First-principles data

* gas-phase abstraction SiH(N(CH3)2)3 + NH2 → SiH(N(CH2)(CH3))(N(CH3)2)2 + NH3: transition-state theory with Eckart tunneling on PW6B95-D3(BJ)//ωB97X-D3(BJ) log10 of the rate constant in cm³ molecule⁻¹ s⁻¹ (100 °C, high-pressure limit) -13.2, log10 of the rate constant in cm³ molecule⁻¹ s⁻¹ (200 °C, high-pressure limit) -13.2, log10 of the rate constant in cm³ molecule⁻¹ s⁻¹ (300 °C, high-pressure limit) -13.1, log10 of the rate constant in cm³ molecule⁻¹ s⁻¹ (400 °C, high-pressure limit) -13.1
* the gas-phase protolysis WO(OH)3F + H2O → WO(OH)4 + HF: transition-state theory with Eckart tunneling on CCSD(T)//ωB97X-D3(BJ) (remark: the same calculation in ωB97M-V missed its lab check on rates; its basis overbinds saddles with such heavy atoms, so the barrier is probably too low) log10 of the rate constant in cm³ molecule⁻¹ s⁻¹ (100 °C, high-pressure limit) -16.2, log10 of the rate constant in cm³ molecule⁻¹ s⁻¹ (200 °C, high-pressure limit) -15.6, log10 of the rate constant in cm³ molecule⁻¹ s⁻¹ (300 °C, high-pressure limit) -15.3, log10 of the rate constant in cm³ molecule⁻¹ s⁻¹ (400 °C, high-pressure limit) -15.1
* gas-phase WO₂Cl₂ + HN(CH₃)₂ ⟶ WO₂(N(CH₃)₂)Cl + HCl: transition-state theory with Eckart tunneling on PW6B95-D3(BJ)//ωB97X-D3(BJ) (remark: the same calculation in ωB97M-V missed its lab check on rates) log10 of the rate constant in cm³ molecule⁻¹ s⁻¹ (100 °C, high-pressure limit) -20.7, log10 of the rate constant in cm³ molecule⁻¹ s⁻¹ (200 °C, high-pressure limit) -19.5, log10 of the rate constant in cm³ molecule⁻¹ s⁻¹ (300 °C, high-pressure limit) -18.6, log10 of the rate constant in cm³ molecule⁻¹ s⁻¹ (400 °C, high-pressure limit) -17.9
* gas-phase conversion of Sn(CH₃)F₃ to SnF₄ via protonolysis by HF with release of CH₄: transition-state theory with Eckart tunneling on PBE0-D3(BJ)//ωB97X-D3(BJ) (remark: the same calculation in ωB97M-V missed its lab check on rates) log10 of the rate constant in cm³ molecule⁻¹ s⁻¹ (100 °C, high-pressure limit) -29.4, log10 of the rate constant in cm³ molecule⁻¹ s⁻¹ (200 °C, high-pressure limit) -26.1, log10 of the rate constant in cm³ molecule⁻¹ s⁻¹ (300 °C, high-pressure limit) -23.8, log10 of the rate constant in cm³ molecule⁻¹ s⁻¹ (400 °C, high-pressure limit) -22.2